DFT results

compound  system  theory  remark  core-level Ru 3d5/2 binding energy (from the Fermi level, calibrated to one measured line) [eV]  core-level Ru 3d5/2 binding-energy shift (relative to the substrate's own line) [eV]
bare Ru(0001) surface  surface Ru atom (bonded to 9 Ru, and to C and O of the adsorbate; 0.1 Å above the adsorbate-free surface's top heavy atom) beside intact adsorbed MeCHO, surface concentration Γ = 0.99 nm⁻²  PBEsol ΔSCF on r²SCAN+rVV10 geometries  at best metastable, as a reacted form is lower  279.82  -0.18